## tritin tetranitride (I41/amd), Sb incorporated on the Sn sublattice (4-fold site), 1 in 12
PBEsol+D3(BJ) results
remark: doubtful
total magnetization of the cell: 0.220 μB
max. atomic spin moment m_s: 0.044 μB

## GeO8SiSn2 (Cmmm), Bi incorporated on the Sn sublattice, 1 in 4
PBEsol+D3(BJ) results
remark: doubtful
total magnetization of the cell: 0.098 μB
max. atomic spin moment m_s: 0.020 μB

## CrGeTe3, neutral Te antisite on the Cr site in a sheet, 30-atom cell
DFT-PBE results
total magnetization of the cell: 14 μB
max. atomic spin moment m_s: 2.841 μB

## AuO2Sc (R-3m), Sn incorporated on the Sc sublattice, 1 in 7
DFT-PBEsol results
remark: doubtful
total magnetization of the cell: 0.925 μB